Within RPBE//rev-vdW-DF2, Ru(CH2CHCH2)2(cod) adsorbed on Ru(0001) precovered with 7.5 O per nm² (1.59 nm² cell, cod: 1,5-cyclooctadiene) (remark: the same calculation in rev-vdW-DF2 missed its lab check on clean surfaces) is found to have an adsorption energy, with more negative values meaning stronger binding of 0.31 eV.